DFT results

According to DFT (r2SCAN), boundary diffusion of S in hcp Ru along the (20-21)[1-210] symmetric tilt boundary (remark: this method missed its lab check) has a migration barrier of the pair of substitutional S and a vacancy on Ru sites (along [1-210]) of 1.75 eV, a migration barrier of the pair of substitutional S and a vacancy on Ru sites (along [10-1-4]) of 3.44 eV, a migration barrier of the S interstitial or interstitialcy (along [1-210]) of 1.21 eV and a migration barrier of the S interstitial or interstitialcy (along [10-1-4]) of 3.32 eV.